Calculated properties

| compound | system | method | remark | result |
|---|---|---|---|---|
| SiH2(NHtBu)2 adsorbed on fluorinated α-Al2O3(0001), with 15.3 bridging F per nm² | coverage 0.73 per nm², intact | HSE06-D3//r²SCAN+rVV10 | not checked against measurements | adsorption energy (negative if bound) -0.68 eV |
| N2 on an initially clean (110) surface of RuAl | associative (non-dissociative) adsorption at 1.00 nm⁻² | RPBE | the same calculation in r2SCAN+rVV10 missed its lab check | adsorption energy (negative if bound) -0.55 eV |
| (3-aminopropyl)triethoxysilane adsorbed on amorphous SiO2 with 4.1 F per nm² | associative (non-dissociative) adsorption at 0.69 nm⁻² | ωB97M-V//r²SCAN+rVV10 | not checked against measurements; one small patch, and a learned potential made the glass; the surface is metastable, as it has a lower form | adsorption energy (negative if bound) -1.35 eV |
| Al(NMe2)3 adsorbed on Si(100)-(2×1), with one H on each dimer atom | associative (non-dissociative) adsorption at 0.85 nm⁻² | RPBE-D3//r²SCAN+rVV10 | not checked against measurements; counts from the monomer, though the vapour can be largely dimers; at best metastable, as a reacted form is lower in r2SCAN+rVV10 | adsorption energy (negative if bound) -0.58 eV |
| MoF6(ads) on β-Mo2N(001) (Mo/N-term.) | - | RPBE//rev-vdW-DF2 | the same calculation in rev-vdW-DF2 missed its lab check | adsorption energy E_ads (negative = bound) -2.58 eV; formation energy E_f with respect to solid molybdenum and gaseous HF and H2 -3.72 eV |
| Br_ad on the Hf/N-terminated (100) facet of HfN | - | rev-vdW-DF2 | this method missed its lab check; the program warned about an electronic state | adsorption energy E_ads (negative = bound) -4.26 eV; formation energy relative to HBr(g) and H2(g) -2.57 eV |
| Ru(tmm)(CO)3 adsorbed on Ru(0001) precovered with 10.1 H per nm² | 1.59 nm² cell, tmm: trimethylenemethane | RPBE//rev-vdW-DF2 | the same calculation in rev-vdW-DF2 missed its lab check on clean surfaces; an adsorbed state may be short-lived; the search may have missed a lower arrangement of the layer | adsorption energy E_ads (negative = bound) -0.35 eV; change in E_ads with respect to the pristine surface (positive = less strongly bound) 0.73 eV |
| AlF adsorbate on W(110) | - | r²SCAN+rVV10//rev-vdW-DF2 | the same calculation in rev-vdW-DF2 missed its lab check | adsorption energy E_ads (negative = bound) -3.21 eV; formation energy E_f with respect to solid aluminum and gaseous HF and H2 -2.76 eV |
| OH adsorbed on hydroxylated β-Ga2O3(010), with 5.8 terminal OH and 5.8 bridging OH per nm² | associative (non-dissociative) adsorption at 0.73 nm⁻² | RPBE-D3//r²SCAN+rVV10 | not checked against measurements | adsorption energy (negative if bound) -0.98 eV |
| SiMe3(NMe2) adsorbed on bare Ge(100), with buckled dimers (p(2×2)) | associative (non-dissociative) adsorption at 0.78 nm⁻² | ωB97M-V//r²SCAN+rVV10 | the same calculation in r2SCAN+rVV10 missed its lab check | adsorption energy (negative if bound) -1.62 eV |
| SF4 on an initially clean (110) surface of NiAl | associative (non-dissociative) adsorption at 1.08 nm⁻² | vdW-DF2 | the same calculation in r2SCAN+rVV10 missed its lab check; at best metastable, as a reacted form is lower in r2SCAN+rVV10 | adsorption energy (negative if bound) -0.32 eV |
| SiCl4 adsorbed on fluorinated anatase TiO2(001), with 4.7 terminal F per nm² | associative (non-dissociative) adsorption at 0.78 nm⁻² | HSE06-D3//r²SCAN+rVV10 | not checked against measurements; the real surface's reconstruction is left out | adsorption energy (negative if bound) -1.10 eV |
| (CH3)3CNH2 adsorbed on Si-terminated t-WSi2(112) | - | RPBE//rev-vdW-DF2 | the same calculation in rev-vdW-DF2 missed its lab check | adsorption energy E_ads (negative = bound) -0.57 eV; E_f [CH4(g)/NH3(g)/H2(g) reference] 2.76 eV |
| pyridine adsorbed on bare AlN(10-10) | associative (non-dissociative) adsorption at 1.08 nm⁻² | HSE06-D3//r²SCAN+rVV10 | not checked against measurements | adsorption energy (negative if bound) -2.07 eV |
| SiH3CH3 adsorbed on the Si-terminated HfSi(210) surface (b < c < a) | - | r²SCAN+rVV10//rev-vdW-DF2 | the same calculation in rev-vdW-DF2 missed its lab check | adsorption energy E_ads (negative = bound) -1.35 eV; E_f [CH4(g)/SiH4(g)/H2(g) reference] -1.09 eV |
| ZnEt2 adsorbed on β-Si3N4(0001) with 6.0 NH2 and 6.0 NH per nm² | coverage 0.67 per nm², intact | r²SCAN+rVV10 | not checked against measurements | adsorption energy (negative if bound) -0.75 eV |
| HCOOH on C-precovered Rh(111) (4.0 C/nm²) | simulation cell of 1.01 nm² in the surface plane | r²SCAN+rVV10//rev-vdW-DF2 | the same calculation in rev-vdW-DF2 missed its lab check on clean surfaces; the slab's lower magnetic state isn't used | adsorption energy E_ads (negative = bound) -1.00 eV |
| MoO2Cl2 on the pristine bixbyite In2O3 (111) surface | associative (non-dissociative) adsorption at 0.56 nm⁻² | ωB97M-V//r²SCAN+rVV10 | not checked against measurements; at best metastable, as a reacted form is lower in r2SCAN+rVV10 | adsorption energy (negative if bound) -1.97 eV |
| N2H4 adsorbed on (CH3)3CN-precovered Mo(110) with 1.7 (CH3)3CN per nm² | simulation cell of 1.75 nm² in the surface plane | optB88-vdW//rev-vdW-DF2 | the same calculation in rev-vdW-DF2 missed its lab check on clean surfaces | adsorption energy E_ads (negative = bound) -1.63 eV |
| Al(CH3CH(CH2)CH3)3 adsorbed on Al-terminated θ-CuAl2(001) precovered with 2.7 CH3CH(CH2)CH3 per nm² | 1.83 nm² cell | optB88-vdW//rev-vdW-DF2 | the same calculation in rev-vdW-DF2 missed its lab check on clean surfaces; the layer rearranges into a higher form than its reference, and a lower one may exist; it may split as it lands; the search may have missed a lower arrangement of the layer | adsorption energy E_ads (negative = bound) -1.56 eV |
| Zr(NEtMe)4 adsorbed on hydroxylated monoclinic ZrO2(-111), with 4.5 bridging OH per nm² | associative (non-dissociative) adsorption at 0.75 nm⁻² | rev-vdW-DF2//r²SCAN+rVV10 | not checked against measurements; a bond of the surface opens | adsorption energy (negative if bound) -1.64 eV |
| O2 adsorbed on Si-terminated t-MoSi2(112) | - | r²SCAN+rVV10//rev-vdW-DF2 | the same calculation in rev-vdW-DF2 missed its lab check; the surface itself rearranges; some starts fell apart, so it may be short-lived | adsorption energy E_ads (negative = bound) -2.31 eV; formation energy relative to H2O(g) and H2(g) 2.66 eV |
| Al(C2H5)3 on Al-terminated Al3Ti(110) with 6.4 I atoms per nm² preadsorbed | simulation cell of 1.4 nm² in the surface plane | RPBE//rev-vdW-DF2 | the same calculation in rev-vdW-DF2 missed its lab check on clean surfaces | adsorption energy E_ads (negative = bound) 0.27 eV |
| HNMe2 adsorbed on diamond(100)-(2×1), with one H on each dimer atom | associative (non-dissociative) adsorption at 0.99 nm⁻² | HSE06-D3//r²SCAN+rVV10 | not checked against measurements | adsorption energy (negative if bound) -0.29 eV |
| CH4 on hydroxylated wurtzite ZnO (10-10) with 3.0 on-top OH, 3.0 bridging OH and 3.0 co-adsorbed H2O molecules per nm² | associative (non-dissociative) adsorption at 0.75 nm⁻² | RPBE-D3//r²SCAN+rVV10 | not checked against measurements | adsorption energy (negative if bound) -0.23 eV |
| NO on Si-terminated CoSi2(111) with 2.7 Co atoms per nm² preadsorbed | simulation cell of 1.12 nm² in the surface plane | optB88-vdW//rev-vdW-DF2 | the same calculation in rev-vdW-DF2 missed its lab check on clean surfaces; the program warned about an electronic state | adsorption energy E_ads (negative = bound) -2.83 eV; change in E_ads with respect to the pristine surface (positive = less strongly bound) -1.10 eV |
| CF2 on the clean TiN(111) surface, Ti-terminated | associative (non-dissociative) adsorption at 1.08 nm⁻² | r²SCAN+rVV10 | this method missed its lab check; the slab's magnetism is unchecked; the slab's magnetism is probably much exaggerated; at best metastable, as a reacted form is lower in r2SCAN+rVV10 | adsorption energy (negative if bound) -3.45 eV |
| cyclopentadiene on the Cu(111) surface | - | rev-vdW-DF2 | this method missed its lab check | adsorption energy E_ads (negative = bound) -0.61 eV; formation energy relative to CH4(g) and H2(g) 5.39 eV |
| AlH2(CH2CHCH2) adsorbate on the Al/Co-terminated CoAl(110) facet | - | r²SCAN+rVV10//rev-vdW-DF2 | the same calculation in rev-vdW-DF2 missed its lab check; some starts fell apart, so it may be short-lived; the slab's lower magnetic state isn't used | adsorption energy E_ads (negative = bound) -4.04 eV; formation energy E_f with respect to solid aluminum and gaseous CH4 and H2 0.47 eV |
| SiMe2(NMe2)2 adsorbed on hydroxylated bixbyite Y2O3(111), with 3.1 bridging OH per nm² | associative (non-dissociative) adsorption at 0.52 nm⁻² | r²SCAN+rVV10 | not checked against measurements | adsorption energy (negative if bound) -1.07 eV |
| atomic H adsorbed on GaAs(100)-(2×2), ending in As-S pairs | at an adsorbate coverage of 0.78 per square nanometre | r²SCAN+rVV10 in VASP | not checked against measurements; a bond of the surface opens | adsorption energy (negative if bound) -1.98 eV; E(adsorbate/surface) − E(surface) − ½E(H2) 0.35 eV |
| AlMe3 adsorbed on Co(0001), with a full layer of H in fcc hollows | associative (non-dissociative) adsorption at 1.19 nm⁻² | r²SCAN+rVV10 | not checked against measurements; counts from the monomer, though the vapour can be largely dimers | adsorption energy (negative if bound) -0.59 eV |